Calculated properties

Task: estimate the EAM (force field) result for PtAg$_3$ (space group Pm$\bar{3}$m) (uniaxially strained by -1% along [001]) (remark: without LO-TO splitting).
Answer: highest-frequency Γ mode without LO–TO splitting 194 cm^-1

Q: What does DFT (PBEsol) give for cadmium cyanamide (CdCN$_2$) (space group C2/m)?
A: The average lattice thermal conductivity at room temperature is 6.871 W/m-K and the Tr(κ$_L$)/3 at room temperature with zero isotopic mass variance is 6.924 W/m-K.

Task: estimate the PET-OMat-S+D3(BJ) (machine-learned potential) result for InVO4 (space group Cmcm).
Answer: average lattice thermal conductivity at room temperature 9.750 W/m-K and Tr(κ$_L$)/3 at room temperature with zero isotopic mass variance 9.762 W/m-K

Q: What does DFT (PBEsol) give for AgLiCdSiS4 (space group I-4)?
A: The minimum optical phonon frequency ω$_{min}$ at the Γ point (imaginary modes negative) is 47.18 cm^-1, the average ε$_∞$ is 5.776, the static refractive index n(0) averaged over directions is 2.403 and the birefringence n$_∥$ − n$_⊥$ relative to the optic axis is -0.049.